DFT-r2SCAN gives a (100)-oriented surface of orthorhombic CsK₂Au₂ intermetallic in Cmc2₁, no. 36 (5.1 Å film) a calculated band gap Eg of 0.0 eV.
DFT-HSE06 predicts that the (001) surface of RbNaCdO2 in C2/c (7.2 Å film) has a specific surface energy of 0.5 J/m².
r2SCAN+D3(BJ) gives Cu4Sb4Se3STe4 in Pm a conduction-band effective mass of 0.12 mₑ.
DFT-PBEsol gives tetragonal copper zinc hafnium sulfide (Cu₂ZnHfS₄) in P4̄2m, no. 111 an arithmetic mean of the Voigt and Reuss shear moduli of 20.42 GPa, an E_VRH of 56.72 GPa, a C11 of 107.8 GPa, a C12 of 79.83 GPa, a C13 of 73.18 GPa and a C33 of 100.9 GPa.
DFT-PBEsol predicts that the Zn_Ag[0] defect in rhombohedral Au₄AgZn₂Al intermetallic in R3̄m, no. 166 (32-atom cell, from the pure elements) has an E_form of -0.3 eV.
DFT-HSE06 gives the (100) surface of GeSiC2 in Ama2 (5.3 Å film) (remark: doubtful: it includes the strain energy of another functional's geometry) a specific surface energy of 0.4 J/m².
r2SCAN+rVV10 gives the N_O defect (next to 1 Ni and 3 Sc) in rhombohedral calcium scandium nickel oxide (CaSc₄NiO₈) in R3m, no. 160 (1 in 16) (remark: doubtful: the run may have ended in a false, metastable or unconverged electronic or spin state) a total spin moment per cell of 5 μB and a maximum spin magnetic moment on a single atom of 1.801 μB.
DFT-r2SCAN gives the Ag_Zn defect (next to 4 Al, 4 Ta and 4 Zn) in orthorhombic Ta₂Zn₃Al₃ intermetallic in Pmmm, no. 47 (1 in 12) a DOS near EF (about ±0.4 eV) of 0.275 states/eV per atom.
LDA+SOC gives a slab cut parallel to the (101̄0) plane of hafnium zinc carbide (Hf₂ZnC) (about 8 Å thick (on the ordered crystal's own axes)) a calculated band gap Eg of 0.0 eV.
DFT-HSE06 predicts that the Hᵢ[0] defect in rhombohedral Ca₂AuO₂Br in R3̄m, no. 166 (24-atom cell, from the pure elements) (remark: doubtful: it includes the strain energy of another functional's geometry) has an E_form of 1.4 eV.
DFT-PBEsol gives Ni3Pd5Se8 in C2/m a heat of formation of -0.3 eV per atom.
DFT-PBEsol gives tetragonal CuCo₃Al₂ intermetallic in P4/mmm, no. 123 a K0 of 196 GPa.
DFT-r2SCAN gives the Cu_Ca defect in tetragonal calcium molybdenum oxide (Ca₆MoO₈) in I4/mmm, no. 139 (1 in 12) a DOS near EF (about ±0.4 eV) of 0.187 states/eV per atom, a spin polarisation near the Fermi level of 95.36 %, a total spin moment per cell of 3 μB and a maximum spin magnetic moment on a single atom of 1.506 μB.
DFT-HSE06 predicts that Br substituting for F (site 1 of 5) in NaHf2VF11 in C2/m (1 in 22) (remark: doubtful) has a calculated largest energy gap near the Fermi level of 3.714 eV.
DFT-PBEsol predicts that monoclinic BeAg₂SnTe₂S₂ in C2, no. 5 has an atomic volume of 25 Å^3/atom.
PET-MAD-S 1.6 (machine-learned potential) predicts that Pb3SSeTe in P21/m (remark: without LO-TO splitting) has a maximum zone-center phonon frequency (no LO-TO splitting) of 244 cm⁻¹.
DFT-r2SCAN predicts that tetragonal lanthanum yttrium tin nitride (La₂Y₄Sn₃N₂) in I4̄m2, no. 119 has a D_calc of 5.756 g/cm3, an average distance from each atom to its closest neighbor of 2.577 angstrom, a unit-cell parameter a of 4.811 angstrom, a length of lattice vector c of 25.37 angstrom, an average La nearest-neighbor distance of 2.487 angstrom and an average Y nearest-neighbor distance of 2.334 angstrom.
SOGGA gives the Sc_Zr defect in tetragonal HfZrCu₂Sn₄ intermetallic in P4mm, no. 99 (1 in 4) a ΔE_sub of -0.1 eV.
DFT-PBEsol gives the Inᵢ[0] defect in rhombohedral indium aluminum arsenide (InAl₅As₆) in R3, no. 146 (24-atom cell) a calculated largest energy gap near the Fermi level of 0.554 eV and a calculated E_gap (HOMO-LUMO) of 0.000 eV.
MS0 predicts that the Pdᵢ[0] defect in trigonal PdNiCuIn₂ intermetallic in P3m1, no. 156 (30-atom cell) has a DOS near EF (about ±0.4 eV) of 0.433 states/eV per atom.
DFT-PBEsol predicts that the Cd_Ga defect in monoclinic strontium gallium arsenide (Sr₃Ga₂As₄) in C2/m, no. 12 (1 in 6) has a ΔE_sub of 0.3 eV.
DFT-HSE06 gives O substituting for N in Mn6FeGaN2 in Fm-3m (1 in 8) a total spin moment per cell of 99.23 μB and a maximum spin magnetic moment on a single atom of 3.520 μB.
PET-OMAD-S (machine-learned potential) predicts that the v_Hf[0] defect in triclinic Mg₂HfGa₅ intermetallic in P1̄, no. 2 (32-atom cell, from the pure elements) has an E_form of 1.8 eV.
r2SCAN+SOC gives a (100)-oriented surface of tetragonal AuCu₈ intermetallic in I4/mmm, no. 139 (11.6 Å film) (remark: doubtful: it includes the strain energy of another functional's geometry) a specific surface energy of 1.7 J/m².